Within r2SCAN+rVV10, trigonal Mg7Fe4O8(OH)10 in P-3m1 is found to have a maximum local magnetic moment of 3.51 μB, a magnetic polarization J of 0.00 T and a FM stabilisation energy against the most favourable competing order of -289 meV per magnetic atom.
Within r²SCAN, monoclinic Na5FeO3 in Cm is found to have an average volume per atom of 17.4 Å³ per atom.
tetragonal Na2FeCl4 in I4_1/amd was studied in r2SCAN+U, where its density ρ equals 2.47 g/cm3 and its energy above the convex hull of competing phases equals 34 meV atom⁻¹.
Within r²SCAN, LiIn2SbO6 in P21 is found to have a formation energy from the elements of -1.83 eV atom⁻¹.